Crystal, Space group, System, Method, "Distance from the Si atom to its nearest neighbour, O (charge +1) [Å]", Displacement of the Si atom from the lattice site (charge +1) [Å]
orthorhombic SrBi₂Ta₂O₉, "Cmc2₁, No. 36", Bi-site Si, HSE06, 1.62, 1.84